{"formula": "(11-20)-oriented FeCo2 surface", "sg": "P-3m1, trigonal", "case": "7.9 Å thin film", "xc": "BEEF-vdW", "work function Φ [eV]": 5.01}